First-principles data

Q: What does harmonic transition-state theory on optB88-vdW//rev-vdW-DF2 give for the dissociation of adsorbed CH<sub>3</sub>CH<sub>2</sub>I into adsorbed CH<sub>2</sub>CH<sub>2</sub>I and H on I-precovered Mo(110) (5.3 I atoms per nm²) (1.12 nm² cell) (remark: the same calculation in rev-vdW-DF2 missed its lab check on clean surfaces' barriers; the barrier may be too high, as the path starts above the reactants' lowest state; the saddle is mainly another motion than the bond's breaking; further bonds break past the saddle)?
A: The decadic logarithm of the forward rate coefficient in s⁻¹ at 200 °C is 7.8, the decadic logarithm of the forward rate coefficient in s⁻¹ at 300 °C is 8.6 and the decadic logarithm of the forward rate coefficient in s⁻¹ at 400 °C is 9.2.

Q: What does HSE06 give for the C-Cu pair (C<sub>O</sub>–Cu<sub>i</sub>) in alpha-quartz silica (charge +2, spin 1/2, about C1 symmetry, nucleus: Si with 3 O at 1.59 to 1.60 Å and 1 C at 1.85 Å, 1.85 Å from the atom with the most spin) (remark: may be spin-contaminated; the isotropic part lacks core polarization)?
A: The smallest-magnitude principal value of the ²⁹Si hyperfine tensor is 29.2 MHz, the ²⁹Si principal hyperfine coupling constant (intermediate in magnitude) is 35.6 MHz and the largest-magnitude principal component of A(²⁹Si) is 37.8 MHz.

Task: estimate the HSE06 on r2SCAN geometries result for an O atom (bonded to 2 Ga and 1 Zn; 2.98 Å from the defect) at an O vacancy holding one H (charge +1; as H on metal; the missing O was bonded to 1 Ga and 3 Zn; nearest metals Ga at 1.8 Å, Zn at 2.0 Å, Zn at 2.5 Å, Zn at 2.7 Å and Ga at 3.2 Å) in a-Ga-Zn-O (cation ratio Ga:Zn = 1:5) (remark: such values missed their lab check; a learned potential made the glass).
Answer: ¹⁷O quadrupolar coupling constant C_Q 5.19 MHz

Task: estimate the RPBE on r2SCAN geometries result for the recoil ejection of F from the surface of reconstructed a-InGaZnO<sub>4</sub> surface with OH, further modified with 0.9 HF per nm² (kick along the outward normal to the F atom, which has 1 F-Ga bond to the surface and lies 0.22 Å below the highest atom, 1.16 nm² cell at 0 K) (remark: not checked against measurements; a learned potential made the glass).
Answer: neutral F removal energy at frozen geometry 5.29 eV

Task: estimate the r2SCAN result for an O atom (neighbours Ga at 1.85 Å (which has 4 O), Zn at 2.01 Å (4 O), Zn at 2.07 Å (5 O); 3.06 Å from the defect) at an O vacancy holding one H (charge 0; as H on metal; the missing O was bonded to 1 In, 1 Ga and 1 Zn; nearest metals Zn at 2.3 Å, Ga at 2.4 Å, In at 2.6 Å, Ga at 2.9 Å and Zn at 3.1 Å) in amorphous In-Ga-Zn oxide (In:Ga:Zn = 1:4:1) (remark: not checked against measurements; a learned potential made the glass; this form is never the stable one in HSE06).
Answer: ¹⁷O Fermi contact term -100 MHz, ¹⁷O hyperfine coupling A<sub>xx</sub> (smallest-magnitude principal value) -81.0 MHz, ¹⁷O hyperfine principal value (intermediate in magnitude) -81.0 MHz and ¹⁷O HFC tensor principal value of greatest magnitude -139 MHz

Q: What does PBEsol on HSE06 geometries give for a Ti-on-Hf substitution (Ti<sub>Hf</sub>) in HfSiO<sub>4</sub> (hafnium silicate) (space group I4<sub>1</sub>/amd) (charge -2, spin 1, about Cs symmetry, nucleus: O with 1 Si at 1.60 Å, 1 Hf at 2.15 Å and 1 Ti at 2.19 Å, 2.19 Å from the atom with the most spin, mean of 2 alike)?
A: The ¹⁷O A<sub>iso</sub> is 3.46 MHz, the ¹⁷O dipolar hyperfine coupling T (A∥ = a<sub>iso</sub> + 2T) is 0.35 MHz, the e²qQ/h for ¹⁷O is -2.56 MHz and the atomic spin population (Voronoi partitioning) is 0.023 electrons.

Q: What does TASK give for an As vacancy near the interface of pseudomorphic In0.5Al0.5As on In0.5Ga0.5As(001) (8.1 Å into the In0.5Al0.5As from interface 2, at a site bonded to 2 Al + 2 In) (remark: one site in one model; the same calculation in HSE06 missed its lab check)?
A: The +1/-1 CTL relative to the In<sub>0.5</sub>Ga<sub>0.5</sub>As VBM is 0.67 eV.

Q: What does r2SCAN with HSE06 band edges give for a Sn-on-Nb substitution (Sn<sub>Nb</sub>) in B-niobium(V) oxide (in the growth that favours it most, with chemical potentials relative to the elements of -3.41 eV for Sn and -7.36 eV for Nb) (remark: not checked against measurements)?
A: The energy of formation for net charge +1 with the electron chemical potential at the VBM is 0.85 eV.

Q: What does r2SCAN give for an O atom (bonded to 1 In, 1 Ga and 1 Zn; 3.76 Å from the defect) at an O vacancy (charge +2; the missing O was bonded to 1 In, 2 Ga and 1 Zn; nearest metals In at 2.1 Å, Zn at 2.3 Å, Ga at 2.4 Å, Ga at 2.4 Å and In at 2.8 Å) in amorphous In-Ga-Zn oxide (In:Ga:Zn = 1:3:2) (remark: such values missed their lab check; a learned potential made the glass)?
A: The ¹⁷O quadrupolar coupling constant C_Q is 4.50 MHz and the EFG tensor asymmetry is 0.40.

Q: What does HSE06 on r2SCAN geometries give for an O atom (bonded to 4 In; 3.49 Å from the defect) at interstitial H (charge +1; as a hydroxyl; nearest metals Zn at 2.5 Å, In at 2.8 Å, In at 2.9 Å, In at 3.0 Å and In at 3.0 Å) in amorphous indium gallium zinc oxide with an atomic ratio of In:Ga:Zn = 10:1:1 (remark: such values missed their lab check; a learned potential made the glass; the structure isn't a minimum in HSE06; includes a lasting rearrangement of the glass)?
A: The ¹⁷O quadrupolar coupling constant C_Q is -3.20 MHz.

Task: estimate the HSE06+D3(BJ) result for an O vacancy near the interface of an amorphous Al<sub>2</sub>O<sub>3</sub> layer on a MoS<sub>2</sub> monolayer (6.3 Å into the amorphous Al2O3 from interface 2, at a site bonded to 3 Al) (remark: one site in one model; one charge is only metastable; includes a wider rearrangement of the stack; not converged with the cell's size; a lower structure may be missing; this method missed its lab check; includes rebonding).
Answer: configuration coordinate displacement ΔQ for the +2/0 transition 14.7 amu^½ Å

Task: estimate the r2SCAN on r2SCAN+rVV10 geometries result for intact adsorbed WCl6 on bare Ir(111) surface (coverage 0.98 per nm²) (remark: at best metastable, as a reacted form is lower).
Answer: work function after adsorption 5.93 eV

Q: What does r2SCAN give for a Sc-on-Mg substitution (Sc<sub>Mg</sub>) in magnesium aluminate spinel?
A: The shortest Sc–O bond length, q = +1 is 1.97 angstrom and the distance of the Sc atom from the lattice site, charge +1 is 0.00 angstrom.

Task: estimate the rev-vdW-DF2//r2SCAN+rVV10 result for the reaction O-H* + O-Ga(NMe2)2* → (O)2Ga(NMe2)* + HNMe2 (later ligand exchange; following O-H* + Ga(NMe2)3 → O-Ga(NMe2)2* + HNMe2; the grafted Ga is bonded to one O and one OH of the surface) on hydroxyl-covered β-Ga<sub>2</sub>O<sub>3</sub>(010) surface bearing 5.8 terminal and 5.8 bridging OH groups nm⁻² (1.37 nm² cell) (remark: not checked against measurements).
Answer: reaction energy to the separated products at the best site found 0.82 eV

Task: estimate the TASK on r2SCAN geometries result for R3m InGaZnO<sub>4</sub> with 11.1% of the Zn atoms replaced by Sc (1.4×10²¹ cm⁻³) (crystal with Ga and Zn in separate layers, periodic array of neutral dopants, at the undoped r2SCAN lattice, no spin-orbit coupling) (remark: the same calculation in HSE06 missed its lab check).
Answer: calculated energy gap change of the dopant-free host with an equal number of excess electrons in a homogeneous neutralizing background -0.034 eV, optical gap widening in a charged cell of the undoped host with as many extra electrons and a uniform positive background 1.243 eV, m*<sub>opt</sub> (undoped host + jellium, same electron concentration) 0.473 m_0 and Drude plasma frequency of the pristine host with the same electron concentration and a uniform compensating background 1.99 eV

Task: estimate the r2SCAN+rVV10 result for Sc adatom on free-standing single-layer hexagonal BN with a four-atom vacancy (one N plus its three nearest neighbours) and 6 O-substituted rim atoms (where it lands).
Answer: net Bader charge of Sc 1.18 e, Hirshfeld magnetic moment of Sc 0.92 μB, N↑ − N↓ 1 μB, nearest-neighbor Sc–O distance 2.18 angstrom and nearest-neighbor Sc–B distance 2.24 angstrom

Q: What does HSE06 ΔSCF on r2SCAN+rVV10 geometries give for a surface Al atom (bonded to 3 N, and to As of the adsorbate; 0.1 Å below the adsorbate-free surface's top heavy atom) beside intact adsorbed AsH3 on clean (10-10) surface of AlN (coverage 1.08 per nm²) (remark: its lab check passed, but had no case like this; at best metastable, as a reacted form is lower)?
A: The Al 2p3/2 chemical shift referenced to the substrate's own Al 2p3/2 line is 0.49 eV.

Q: What does rev-vdW-DF2 on r2SCAN+rVV10 geometries give for the reaction Ge-Se + H2S → Ge-SH + H-Se of one molecule with one Ge-Se bond in amorphous GeSe2 (lowest found in a search over such bonds) (remark: barely checked against measurements; a learned potential made the glass; probably about 0.2 eV too low, to judge by coupled cluster on molecules; the attacked bond doesn't fully break)?
A: The E(TS) − E(free molecule) − E(empty glass) is 0.45 eV.

Q: What does r2SCAN+rVV10 give for the reaction Si-O + CH3OH → Si-OCH3 + H-O of one molecule with one Si-O bond in organosilicate glass (SiCOH) with 25% of the bridging O atoms replaced by CH<sub>2</sub> (Si<sub>32</sub>C<sub>16</sub>O<sub>48</sub>H<sub>32</sub> supercell) (at one 1.62 Å bond picked as typical, with the attacked Si bonded to 4 O, and the leaving O to 2 Si at an angle of 128° to the bond) (remark: not checked against measurements; the glass is a bond-switching model)?
A: The energy of the pre-reaction complex relative to the gas-phase molecule and the bare glass is -0.59 eV.

Task: estimate the r2SCAN result for a Zn atom (bonded to 4 O; 3.28 Å from the defect) at interstitial H (charge -1; as H on metal; nearest metals Zn at 1.6 Å, Zn at 1.7 Å, Ga at 2.5 Å, Zn at 2.5 Å and Ga at 3.0 Å) in amorphous indium gallium zinc oxide with an atomic ratio of In:Ga:Zn = 2:1:3 (remark: not checked against measurements; a learned potential made the glass; usually not the lowest form at this charge; without the cell's charged background, about 0.2 eV higher per unit of positive charge; with the core hole its sign may differ).
Answer: Zn 1s binding energy shift without final-state effects, relative to the Zn average in the defect-free film 0.66 eV and Zn 1s binding energy shift in the initial-state approximation, relative to the same atom without the defect 0.16 eV

Task: estimate the rev-vdW-DF2//r2SCAN+rVV10 result for the reaction Cu* + 2 Cl* + H2O(g) → Cu vacancy + CuCl(OH)(g) + HCl(g) at a top Cu atom (originally bonded to 4 Cl) on CuCl<sub>2</sub> (001) surface (1.67 nm² cell) (remark: r2SCAN+rVV10 missed its lab check on which materials etch; a lower magnetic state may exist; its electronic state is in doubt).
Answer: overall reaction energy per atom removed 3.50 eV

Task: estimate the r2SCAN result for a regular Si–O bond near the interface of a HfO<sub>2</sub>/SiO<sub>2</sub>/Si<sub>0.75</sub>Ge<sub>0.25</sub>(001) stack (Si<sub>0.75</sub>Ge<sub>0.25</sub> strained to Si) (1.7 Å into the amorphous SiO2 from interface 1, the upper (001) face of Si0.75Ge0.25 against SiO2, total charge 0, reaction: among the atoms of Si-O + H2O, a step that breaks Hf-O and O-H and forms O-H and Si-O) (remark: one path at one site in one model; a more direct path may be much lower; an end point may not be fully relaxed; only H's modes are counted, with one too many at the saddle; not checked against measurements).
Answer: ZPE(TS) − ZPE(initial state), H isotope -0.074 eV, ZPE correction to E<sub>a</sub>,fwd with D in place of H -0.052 eV, zero-point energy correction to the reverse barrier for hydrogen -0.051 eV, ZPE correction to the reverse activation energy (D) -0.036 eV, ZPE(final state) − ZPE(initial state), H isotope -0.022 eV and change in reaction energy due to zero-point energy, deuterated -0.016 eV

Q: What does r2SCAN give for interstitial Pt in zinc-blende AlP (space group F-43m) (remark: the spin is unsure; a lower state may be missing)?
A: The number of unpaired electrons (q = +2) is 0.0, the number of unpaired electrons (q = +1) is 1, the number of unpaired electrons (q = 0) is 0.0 and the Pt site-projected magnetic moment inside the PAW augmentation sphere, defect charge +1 is 0.21 μB.

Q: What does r2SCAN on HSE06 geometries give for C on O's site next to Y on Zr's site in monoclinic ZrO2 (space group P21/c) (charge +2, spin 1/2, on the O site with 3 Zr at a mean 2.09 Å, about C1 symmetry, nucleus: Zr with 7 O at 2.10 to 2.23 Å, 2.93 Å from the atom with the most spin) (remark: the isotropic part is numerically unsure by about 3 MHz; the isotropic part lacks core polarization; in a test radical the isotropic part was over 25% off the all-electron value)?
A: The a<sub>iso</sub>(⁹¹Zr) is -9.34 MHz.